An Os(Zn) center in wurtzite ZnO (charge +1, spin 3/2, about Cs symmetry, nucleus: Zn with 4 O at 1.95 Å, 3.47 Å from the atom with the most spin, mean of 2 alike) was studied in DD-PBE0 on HSE06 geometries (remark: the ground state is unsure), where its C_Q(⁶⁷Zn) equals 10.5 MHz and its local spin population from Voronoi analysis equals 0.013 electrons.
Within PBEsol on HSE06 geometries, the (Zn(Ga)–Fe(Ga)) defect complex in monoclinic Ga2O3 (charge -1, spin 5/2, on the Ga site with 4 O at a mean 1.84 Å and the Ga site with 6 O at a mean 2.00 Å, about C1 symmetry, nucleus: Zn with 4 O at 1.92 to 1.96 Å, part of the defect, 3.27 Å from the atom with the most spin) is found to have a C_Q(⁶⁷Zn) of 8.24 MHz and a local spin population from Voronoi analysis of 0.017 electrons.
Within HSE06, the (H(i)–Zn(Al)) defect complex in wurtzite AlN (P63mc) (charge +1, spin 1/2, about Cs symmetry, nucleus: Zn with 1 H at 1.85 Å, 3 N at 1.89 to 2.04 Å and 2 Al at 2.62 to 2.63 Å, part of the defect, 2.04 Å from the atom with the most spin) is found to have a C_Q(⁶⁷Zn) of -48.7 MHz, an asymmetry of the EFG tensor of 0.64, a local spin population from Voronoi analysis of 0.054 electrons, an integrated s spin density inside the atomic PAW sphere of -0.018 electrons, a net p-electron spin within the atom's projector augmented-wave sphere of 0.028 electrons and a d-orbital spin population in the atom's PAW sphere of 0.052 electrons.
Within HSE06, a Zn(Ge) center in argutite (GeO2) (charge -1, spin 1/2, about D2h symmetry, nucleus: Zn with 6 O at 1.95 to 2.02 Å, part of the defect and with the most spin) is found to have a C_Q(⁶⁷Zn) of -41.2 MHz, an asymmetry of the EFG tensor of 0.38, a local spin population from Voronoi analysis of 0.189 electrons, an integrated s spin density inside the atomic PAW sphere of -0.017 electrons, a net p-electron spin within the atom's projector augmented-wave sphere of -0.020 electrons and a d-orbital spin population in the atom's PAW sphere of 0.224 electrons.
Within DD-PBE0 on HSE06 geometries, the (Li(Zn)–Al(Zn)) defect complex in Ga1 In1 O4 Zn1 (P2/m) (Ga and Zn ordered in rows, charge +1, spin 1/2, about C1 symmetry, nucleus: Zn with 4 O at 1.96 to 2.04 Å, 2.04 Å from the atom with the most spin) is found to have a C_Q(⁶⁷Zn) of 14.2 MHz and a local spin population from Voronoi analysis of -0.002 electrons.
Within r²SCAN on HSE06 geometries, the (Zn(Sn)–N(O)) defect complex in rutile SnO2 (charge -2, spin 1/2, about C2v symmetry, nucleus: Zn with 1 N at 2.06 Å and 5 O at 2.06 to 2.14 Å, part of the defect, 2.06 Å from the atom with the most spin) (remark: the sign means little, as η is near 1) is found to have a C_Q(⁶⁷Zn) of 15.1 MHz.